DFT results

intermetallic MgRh3Sn2 in Cmmm
functional: r2SCAN
mean imaginary dielectric constant ε₂ due to interband transitions at wavelengths of 800 to 2500 nm: 22

intermetallic Mg3Zn8Ga in R3m
functional: r2SCAN
mean imaginary dielectric constant ε₂ due to interband transitions at wavelengths of 800 to 2500 nm: 105